First-principles data

The reaction O-MoOCl3* + H2O + H2O → O-MoOCl2(OH)* + HCl + H2O (co-reactant's ligand exchange; following O-H* + MoOCl4 → O-MoOCl3* + HCl; the grafted Mo is bonded to one O of the surface) on α-cristobalite SiO2(101) with 4.9 Q3 silanols (single Si-OH) per nm² (1.63 nm² supercell) was studied in RPBE//r²SCAN+rVV10 (remark: r2SCAN+rVV10 missed its lab check on barriers; a lower path may exist; no saddle was found), where its activation barrier (from the adsorbed state) equals 0.74 eV.

The reaction Hf(OtBu)4 → Hf(OtBu)3* + OtBu* (Hf(OtBu)4 = tetrakis(tert-butoxo)hafnium) on amorphous MoO3 with 4.1 OH/nm² (model of the native oxide on Mo) (surface cell area 1.46 nm²) was studied in HSE06-D3(BJ)//r²SCAN+rVV10 (remark: r2SCAN+rVV10 missed its lab check on barriers; from a constrained structure, not a true saddle; one patch of a glass that a learned potential made), where its activation barrier (from the adsorbed state) equals -0.01 eV and its transition-state energy (relative to the separated reactants) equals -1.05 eV.

Substitutional Li on the Zn site (Li_Zn) in InGaZnO4 (indium gallium zinc oxide) (P2/m) (cation-ordered structure, lowest-energy configuration for each charge state) was studied in HSEsol (remark: not checked against measurements), where its relaxation volume (charge -1, Fermi level at the valence band top) equals -3.3 Å³, its relaxation volume (charge -1, Fermi level at the conduction band bottom) equals -7.0 Å³, its slope of the formation energy with tensile biaxial strain in the (001) plane (charge -1, Fermi level at the valence band top) equals -53 meV/% and its slope of the formation energy with tensile strain under uniaxial stress along [100] (charge -1, Fermi level at the valence band top) equals -10 meV/%.

The band of the bend of OH bonded to Ge (4 modes per cell) at the reacting site before the step O-H* + HfCl4 → O-HfCl3* + HCl on (2×1)-reconstructed Ge(100) surface with each dimer capped by one OH and one H and all OH on the same side of the row (1.3 nm² surface cell) was studied in GGA-PBEsol (remark: not checked against measurements), where its infrared intensity (per cell, field normal to the surface) equals 130 km/mol.

A recoil event initiated on the aluminum sublattice of AlN (aluminium nitride) (P6_3mc) (wurtzite, PKA bonded to 4 N, 192-atom supercell at 0 K, launched toward a bonded neighbor about 3° off that bond axis, 3° from the direction to a bonded neighbor, 108° from the c axis, impact parameter 0.1 Å with the N atom 1.9 Å ahead, single trajectory at a PKA energy of 20.6 eV) was studied in r²SCAN (remark: not checked against measurements), where its potential energy over the perfect crystal's (at the trajectory's highest frame) equals 15.93 eV.

near-interfacial V_O in an amorphous HfO2/SiO2 bilayer, both layers amorphous (z = 1.2 Å into amorphous HfO2, with z = 0 at interface 1) was studied in HSE (remark: one site in one model; shallow levels aren't counted; a nearby site is lower; a lower state of another sort isn't counted; a lower structure may be missing), where its stable charge with the Fermi level at the VBM of amorphous HfO2 equals 2 e and its stable charge with the Fermi level at the CBM of amorphous HfO2 equals 0.00 e.

Within rev-vdW-DF2, solid Al(C14H28NSi3)(Et)2 (C14H28NSi3 has SMILES C[Si](C)(C)[C-]([Si](C)(C)C)[Si](C)(C)c1ccccn1) (crystalline molecular solid, P-1 symmetry, primitive-cell Z = 2) is found to have a mean Al-N bond length of 2.012 Å, a mean Al-C bond length of 2.022 Å, a shortest intermolecular C-H contact of 2.69 Å, a shortest intermolecular H-H contact of 2.19 Å and a shortest intermolecular C-C contact of 3.60 Å.

Within HSE, Nb2SnC MAX phase (P63/mmc) (r2SCAN structure) is found to have a product ρλ of resistivity and mean free path (constant mean free path, along a) of 10.0 ×10⁻¹⁶ Ω m², a product ρλ of resistivity and mean free path (constant mean free path, along c) of 18.4 ×10⁻¹⁶ Ω m² and a product ρλ of resistivity and mean free path (constant mean free path, from the conductivity's mean over directions) of 11.8 ×10⁻¹⁶ Ω m².

A surface O atom (bonded to H and 3 In; 0.1 Å above the adsorbate-free surface's top heavy atom) beside reacted EtSH (split into C2H5S (on In) and H (on O)) on bare bixbyite In2O3(111) (coverage 0.56 per nm²) was studied in HSE06 ΔSCF on r²SCAN+rVV10 geometries (remark: its lab check passed, but had no case like this; other products may be lower), where its core-level O 1s binding energy (from the vacuum level of the adsorbate-free surface, calibrated to one measured line) equals 536.93 eV and its core-level O 1s binding-energy shift (relative to the substrate's own line) equals 2.03 eV.

A surface O atom (bonded to H and 2 Al; donating an H bond to F; 0.2 Å below the adsorbate-free surface's top heavy atom) beside reacted HF (split into F (on Al) and H (on O)) on bare amorphous Al2O3 (coverage 0.90 per nm²) was studied in PBEsol ΔSCF on r²SCAN+rVV10 geometries (remark: its lab check passed, but had no case like this; one small patch, and a learned potential made the glass; other products may be lower), where its core-level O 1s binding energy (from the vacuum level of the adsorbate-free surface, calibrated to one measured line) equals 538.15 eV and its core-level O 1s binding-energy shift (relative to the substrate's own line) equals 1.26 eV.

the (110) facet of CoAl, Al/Co-terminated, with adsorbed NH (supercell area of 0.91 nm²) was studied in rev-vdW-DF2 (remark: the program warned about an electronic state), where its work function (11.0 per nm²) equals 3.17 eV and its mean Bader charge per adsorbate (11.0 per nm²) equals -1.20 e.

Within r²SCAN, the (102) twin grain boundary in monoclinic HfO2 (remark: not checked against measurements) is found to have a work of separation of 2.18 J/m².